crystal, system, method, remark, result
interstitial H atom near the interface of an Al2O3 layer on Si(001), "0.1 Å into the Si from interface 1, the upper (001) face of Si against Al2O3, bonded to 1 O at charge +1, bonded to 1 Si at charge -1, Fermi level at the VBM of Si, against H2 molecules", HISS, one site in one model; not checked against measurements, formation energy for a defect charge of +1 0.10 eV; formation energy for a defect charge of 0 0.75 eV; formation energy for a defect charge of -1 1.70 eV
NiI adspecies on the Al termination of NiAl(100), -, optB88-vdW//rev-vdW-DF2, the same calculation in rev-vdW-DF2 missed its lab check, formation energy referenced to solid Ni and gas-phase HI and H2 -2.64 eV
AlH(CH3) adsorbed on Al-terminated Al3Ti(110) precovered with 10.0 Cl per nm², periodic surface cell of 1.4 square nanometres, optB88-vdW//rev-vdW-DF2, the same calculation in rev-vdW-DF2 missed its lab check on clean surfaces; the surface itself rearranges; the layer rearranges into a lower form than its reference; an adsorbed state may be short-lived; may include a further rebuilding of the surface, formation energy with respect to solid Al and gas-phase CH4 -0.06 eV
Al(N(CH3)2)2 adsorbed on Al/Cu-terminated η2-CuAl(001) (axes b < c < a), -, optB88-vdW//rev-vdW-DF2, the same calculation in rev-vdW-DF2 missed its lab check, "energy of formation from Al(s), CH4(g), NH3(g) and H2(g) 0.58 eV"
Ge on Si's site near the interface of HfO2/SiO2 on Si(001), "0.7 Å into the amorphous SiO2 from interface 2, the first interface of SiO2 with HfO2, at a site bonded to 4 O, Fermi level at the VBM of Si, against Ge and Si", HISS, one site in one model; not converged with the cell's size; not checked against measurements, formation energy for a defect charge of 0 3.92 eV
F_i in a-In-Ga-Zn-O (In:Ga:Zn = 1:2:1), "site where it relaxes to a fluoride ion in the -1 charge state, F coordinated to Ga (1.87 Å) and In (2.18 Å), Fermi level at the CBM, relative to ½F2", HISS, a learned potential made the glass; not checked against measurements; one site in one model; may include the glass's own relaxation; includes a lasting rearrangement of the glass, energy of formation for charge state -1 -4.55 eV
CHCCHCC adsorbed on Al/Co-terminated CoAl(110) precovered with 14.3 Al per nm², 0.91 nm² cell, r2SCAN+rVV10//rev-vdW-DF2, the same calculation in rev-vdW-DF2 missed its lab check on clean surfaces; the surface itself rearranges; the slab's lower magnetic state isn't used, "ΔE_form (ref. CH4(g) and H2(g)) 8.10 eV; E_ads − E_ads(clean surface), positive if weaker 1.66 eV"
extra hydrogen atom in an interstitial position near the Al2O3/SiC(0001) boundary (4H polytype), "0.4 Å into the amorphous Al2O3 from interface 2, the C face, (000-1), of 4H-SiC against Al2O3, bonded to 1 C at charge +1, bonded to 1 C at charge -1, Fermi level at the VBM of 4H-SiC, against H2 molecules", r²SCAN, "one site in one model; the H stays a proton, with its electrons on the stack's own atoms; not checked against measurements", formation energy for a defect charge of 0 0.85 eV
"SiH3SiHSiH3/NiSi(111) (Ni/Si termination, acac precoverage 1.9 × 10¹⁴ cm⁻²)", "1.54 nm² cell, acac: acetylacetonate", RPBE//rev-vdW-DF2, the same calculation in rev-vdW-DF2 missed its lab check on clean surfaces, ΔE_form (ref. SiH4(g) and H2(g)) 0.40 eV
self-trapped holes (a peroxide at charge +2) in amorphous InGaZnO4 of low density (5.53 g/cm³), "localized on atoms a few Å from an O site at the valence-band maximum, starting O–Ga distance 1.95 Å and O–Zn distances 1.97, 2.04 and 2.08 Å, Fermi level set to the CBM, relative to the unperturbed film", DD-PBE0, "a learned potential made the glass; not checked against measurements, and a related check on crystals missed; a single hole may be bound too weakly; one site in one model; includes a lasting rearrangement of the glass; a lower form of another sort isn't counted", energy of formation for charge state +1 2.64 eV
interstitial F in amorphous Ga-Zn oxide (Ga:Zn = 2:1), "at a site where it rests at charge -1 as a fluoride ion, with F bonded to Zn at 1.97 Å, Ga at 2.09 Å, Fermi level at the conduction band minimum, against ½F2", HSE06, a learned potential made the glass; not checked against measurements; one site in one model; includes a lasting rearrangement of the glass, energy of formation for charge state -1 -3.53 eV
Ti(cyclo[CCHCHCHCH]) adsorbed on Si/Ti-terminated Ti5Si3(0001), -, optB88-vdW//rev-vdW-DF2, the same calculation in rev-vdW-DF2 missed its lab check; the program warned about an electronic state, formation energy referenced to solid Ti and gas-phase CH4 and H2 3.93 eV